Compound	Symmetry	Case	Theory	Energy relative to the unstrained structure [meV per atom]	Mean in-plane stress σ∥ (positive = tensile) [GPa]
tetragonal CsLiSnN2	P-4m2, tetragonal	+0.5% (001) biaxial strain	PET-OMat-S (machine-learned potential)	0.376	0.601